{"compound": "Ru(0001), with a full layer of H in fcc hollows", "system": "recoil ejection of RuH from the surface, collective kick of the RuH unit (shared ligands in) along the surface normal, outward, 9 Ru–Ru, 2 Ru–H and 2 H–Ru bonds to the surface, Ru at −1.04 Å relative to the highest atom, 1.01 nm² cell, 0 K, one 8.631 eV trajectory, departing species = kicked atoms with ligands that went along, minus any shed", "method": "r²SCAN molecular dynamics", "magnetization inside the outgoing fragment's atomic spheres at 13.99 fs [μ_B]": 0.00, "magnetization inside the outgoing fragment's atomic spheres at 27.19 fs [μ_B]": 1.86, "magnetization inside the outgoing fragment's atomic spheres at 42.59 fs [μ_B]": 2.25, "magnetization inside the outgoing fragment's atomic spheres at 59.77 fs [μ_B]": 2.25, "magnetization inside the outgoing fragment's atomic spheres at 79.57 fs [μ_B]": 2.39, "magnetization inside the outgoing fragment's atomic spheres at 105.97 fs [μ_B]": 2.83}
{"compound": "fluorinated rutile GeO2(110), with 5.6 terminal F and 5.6 bridging F per nm²", "system": "recoil ejection of Ge from the surface, kick along the outward normal to the Ge atom, which has 4 Ge-O and 2 Ge-F bonds to the surface and lies 1.96 Å below the highest atom, 1.07 nm² cell at 0 K, one trajectory after a recoil of 17.16 eV, the departing fragment being the kicked atoms with any ligands that hung on them, less any that have broken away", "method": "r²SCAN molecular dynamics", "magnetization inside the outgoing fragment's atomic spheres at 8.17 fs [μ_B]": 0.00, "magnetization inside the outgoing fragment's atomic spheres at 18.05 fs [μ_B]": 0.00, "magnetization inside the outgoing fragment's atomic spheres at 30.18 fs [μ_B]": 0.20, "magnetization inside the outgoing fragment's atomic spheres at 42.24 fs [μ_B]": 0.23, "magnetization inside the outgoing fragment's atomic spheres at 58.76 fs [μ_B]": 0.04, "magnetization inside the outgoing fragment's atomic spheres at 76.75 fs [μ_B]": 0.27}